| formula | system | method | remark | A_iso(²⁹Si) [MHz] | b(²⁹Si) (A∥ = a + 2b) [MHz] |
|---|---|---|---|---|---|
| 4H-SiC | complex formed by antisite C on the Si sublattice and P replacing Si (C_Si–P_Si), 4H polytype, charge 0, spin 1/2, on the quasi-cubic site of Si and the quasi-cubic site of Si, about C1 symmetry, nucleus: Si with 4 C at 1.88 to 1.89 Å, 2.67 Å from the atom with the most spin | r²SCAN on HSE06 geometries | this charge is never the stable one; the isotropic part lacks core polarization | -68.9 | -3.47 |